DFT results

Compound, Symmetry, Case, Method, Remark, Atomic volume [Å3/atom]
MnRu2Al3, P4/mmm, -, DFT-PBEsol, -, 13.1
Ga3AlSe2S2, "P3m1, no. 156", +1.2% uniaxial strain along [1-100], r2SCAN+D3(BJ), -, 23.1
MgIr2Al2, "Pmmn, no. 59", -, r2SCAN+rVV10+SOC, -, 15.9
BaHfNb2O8, "P-3m1, no. 164", -, DFT-PBEsol, -, 17.7
Zr2RuGe2, P4/mbm, +1% uniaxial strain along [110], MACE-MPA-0 (machine-learned potential), doubtful: it relaxed to a cell whose proportions differ from the given one's by over 8%, 17.6
CS2, "Cmce, no. 64", -1.6% biaxial strain in the (001) plane, r2SCAN+D3(BJ), -, 25.4
ScZn3AlO6, "R3m, no. 160", at 1.5 GPa, rigid-ion Morse (force field), -, 10.9
Rh2NiCu2Al5, "Cm, no. 8", -, DFT-HSE06, -, 14.2
Nb3MoN2, "P3m1, no. 156", -, MS1, -, 13.3
AgSn, "Pm-3m, no. 221", -, TPSS, -, 21.8
GeSe2, "I-42d, no. 122", -1.5% biaxial strain in the (110) plane, DFT-PBEsol, -, 26.5
KMgBiCl6, P312, at 3 GPa, DFT-PBEsol, -, 25.8